Calculated properties

formula, symmetry, system, theory, remark, change in volume [%]
rhombohedral cobalt palladium silicide (Co3PdSi4), "R3, rhombohedral", at 8 GPa, GGA-PBEsol, -, -3.252
rhombohedral strontium aluminum zirconium oxide (SrAl2ZrO6), "R32, rhombohedral", at 4 GPa, GGA-PBEsol, -, -2.047
tetragonal tungsten molybdenum oxide (W2MoO9), "P4/mmm, tetragonal", at 3 GPa, GGA-PBE, -, -1.291
rhombohedral calcium cerium iron oxide (CaCeFe2O6), "R32, rhombohedral", at 4 GPa, GGA-PBEsol, -, -2.231
tetragonal ordered InSb0.5As0.5, "P-4m2, tetragonal", at 2 GPa, GGA-PBE, -, -4.215
trigonal SnSi7C4Ge4, "P3m1, trigonal", at 5 GPa, GGA-PBEsol, "doubtful: the cells may differ in a second way, such as a distortion that only some of them made, so their differences needn't come from the stated change", -5.568
trigonal AlB3N3P, "P3m1, trigonal", at 1.5 GPa, PBE+D3(BJ), -, -0.891
InSb, P4/mmm, at 1 GPa, GGA-PBEsol, -, -1.874
tetragonal Zr2N2O, "I4/mmm, tetragonal", at 1.5 GPa, GGA-PBEsol, -, -0.948
trigonal Sn3HfS7Se, "P3m1, trigonal", at 3 GPa, PBE+D3(BJ), -, -7.113
tetragonal Ti2Y2O5S2, "I4/mmm, tetragonal", at 8 GPa, GGA-PBEsol, -, -4.736
hexagonal ZnGeN2, "P-6m2, hexagonal", at 1.5 GPa, PBE+D3(BJ), -, -2.070